PBEsol predicts that substitutional titanium on the lithium site (Ti_Li) in FeLa2LiO6 (No. 148) (substitution level 1/4) (remark: not the ground state) has a cell spin magnetic moment of 9 μB and a maximum local spin moment of 1.847 μB.
PBEsol predicts that a neutral barium monovacancy (V_Ba) (8-fold site) in Ni3Ba2NaO6 (No. 69) (simulation box of 24 atoms) has a cell spin magnetic moment of 4 μB and a maximum local spin moment of 0.526 μB.
AM05 gives substitutional oxygen on the phosphorus site (O_P) in Al5P2Sb3 (No. 119) (substitution level 1/10) a cell spin magnetic moment of 0.942 μB and a maximum local spin moment of 0.344 μB.
r²SCAN+rVV10 predicts that substitutional calcium on the titanium site (Ca_Ti) in LiNbO3-type TiZnO3 (substitution level 1/8) has a cell spin magnetic moment of 2 μB and a maximum local spin moment of 0.198 μB.
HSE06+D3(BJ) predicts that substitutional germanium on the molybdenum site (Ge_Mo) in 2H-MoSe2 (substitution level 1/8) (remark: doubtful) has a cell spin magnetic moment of 2 μB and a maximum local spin moment of 0.449 μB.
r²SCAN gives a neutral arsenic monovacancy (V_As) (next to 1 B) in Ga2B4As3Sb3 (No. 156) (simulation box of 36 atoms) (remark: doubtful) a cell spin magnetic moment of 1 μB.
v2-sregTM gives substitutional chromium on the aluminum site (Cr_Al) in CsCl-type AlFe (substitution level 1/16) (remark: doubtful) a cell spin magnetic moment of 8.81 μB.
r²SCAN+D3(BJ)-ATM predicts that substitutional zirconium on the tantalum site (Zr_Ta) (site 2 of 2) in calciotantite (Ta4CaO11) (substitution level 1/8) has a cell spin magnetic moment of 1 μB and a maximum local spin moment of 0.408 μB.
r²SCAN+D3(BJ)-ATM predicts that substitutional hafnium on the vanadium site (Hf_V) in B-V2O5 (No. 15) (25% Hf doping) has a cell spin magnetic moment of 1 μB and a maximum local spin moment of 0.489 μB.
PBEsol predicts that a neutral strontium monovacancy (V_Sr) (next to 4 H and 5 O) in AlSr2O3H (No. 107) (simulation box of 35 atoms) (remark: doubtful: the moment doesn't fit the electron count, so bands are partly filled on this k-mesh) has a cell spin magnetic moment of 0.876 μB and a maximum local spin moment of 0.107 μB.
LDA predicts that substitutional chlorine on the sulfur site (Cl_S) (next to 3 Ti) in TiHf2S4Se2 (No. 164) (25% Cl doping) has a cell spin magnetic moment of 0.920 μB and a maximum local spin moment of 0.643 μB.
HSEsol predicts that Pd substituting for Al in chalcopyrite CuAlSe2 (I-42d) (1 in 10) (remark: doubtful) has a cell spin magnetic moment of 3 μB and a maximum local spin moment of 0.852 μB.
PBEsol gives substitutional chlorine on the fluorine site (Cl_F) in ReCsF6 (No. 148) (substitution level 1/18) a cell spin magnetic moment of 6 μB and a maximum local spin moment of 1.059 μB.
HSE06 predicts that substitutional germanium on the arsenic site (Ge_As) in AuSrAs (No. 194) (substitution level 1/8) (remark: doubtful) has a cell spin magnetic moment of 0.250 μB and a maximum local spin moment of 0.026 μB.
MVS predicts that substitutional ruthenium on the bismuth site (Ru_Bi) (site 2 of 2) in Bi2SrO4 (No. 12) (substitution level 1/8) has a cell spin magnetic moment of 0.997 μB and a maximum local spin moment of 0.820 μB.
r²SCAN+rVV10 predicts that Au substituting for Cu (site 1 of 2) in Sc4CoCu3 (P4/mmm) (1 in 12) (remark: doubtful) has a cell spin magnetic moment of 2.545 μB.
OFR2 gives substitutional bismuth on the calcium site (Bi_Ca) (site 1 of 2) in MoCaO4 (No. 12) (substitution level 1/4) a cell spin magnetic moment of 1 μB and a maximum local spin moment of 0.395 μB.
PBEsol predicts that a neutral oxygen monovacancy (V_O) in CuFeO3 (No. 148) (simulation box of 40 atoms) (remark: not the ground state; doubtful: the moment doesn't fit the electron count, so bands are partly filled on this k-mesh) has a cell spin magnetic moment of 21.75 μB and a maximum local spin moment of 2.065 μB.
HSE06 gives substitutional bismuth on the tellurium site (Bi_Te) (site 1 of 3) in Hg4Cd4S5Te3 (No. 6) (substitution level 1/6) (remark: doubtful) a cell spin magnetic moment of 0.500 μB and a maximum local spin moment of 0.143 μB.
PBEsol gives neutral tellurium on the zinc site (Te_Zn) (site 5 of 8) in Zn8S5Se2Te (No. 156) (simulation box of 48 atoms) a cell spin magnetic moment of 0.059 μB and a maximum local spin moment of 0.015 μB.
HSE06 predicts that a neutral potassium monovacancy (V_K) in LiK2As (No. 63) (simulation box of 32 atoms) (remark: doubtful) has a cell spin magnetic moment of 1 μB.
LDA predicts that a neutral oxygen monovacancy (v_O) (4-fold site) in VCsS2O8 (No. 147) (simulation box of 36 atoms) has a cell spin magnetic moment of 6 μB and a maximum local spin moment of 2.035 μB.
PBEsol predicts that a neutral zinc monovacancy (V_Zn) in Zn2Si3O8 (No. 12) (simulation box of 26 atoms) (remark: doubtful: the moment doesn't fit the electron count, so bands are partly filled on this k-mesh) has a cell spin magnetic moment of 1.131 μB and a maximum local spin moment of 0.342 μB.
PBEsol gives substitutional bismuth on the tellurium site (Bi_Te) (site 1 of 3) in MgTe (No. 160) (substitution level 1/21) a cell spin magnetic moment of 1 μB and a maximum local spin moment of 0.283 μB.